Calculated properties

At the rev-vdW-DF2 level, atomic Si adsorbed on Ni/Si-terminated NiSi(111) (remark: this method missed its lab check) shows a formation energy w.r.t. SiH₄(g) + H₂(g) of -0.69 eV.
According to HSE, Fᵢ–Hᵢ in bixbyite In₂O₃ (Ia-3, No. 206) (charge +1, spin 1/2, about C1 symmetry, nucleus: O with 4 In at 2.22 to 2.27 Å and 1 O at 2.45 Å, with the most spin) (remark: the defect's images may have set the spin's place) has a p-orbital spin population in the atom's PAW sphere of 0.389 electrons.